Compound & System & Method & Remark & Result \\
\hline
tetragonal (P42/nmc) Hf0.25Zr0.75O2 with Ti on 3.12% of the cation sites & stress-free, one quasi-random Zr24Hf7TiO64 cell & r²SCAN+rVV10 & - & effective coordination number (ECN) of Ti 4.1; mean Ti bond length 1.881 angstrom; effective coordination number (ECN) of Zr 6.6; mean Zr bond length 2.151 angstrom; effective coordination number (ECN) of Hf 6.7; mean Hf bond length 2.143 angstrom \\
anatase TiO2 with 1 Sc for Ti and 1 interstitial Li in 16 formula units & lowest arrangement found, stress-free, space group Pmm2 & r²SCAN+rVV10 & not checked against measurements & ECN of Ti 5.9; max. Ti displacement from ideal site 0.06 angstrom; max. O displacement from ideal site 0.21 angstrom; mean lithium–ligand distance 1.922 angstrom; shortest nearest-neighbour bond length at Li sites 1.896 angstrom; ECN of Li 4.3 \\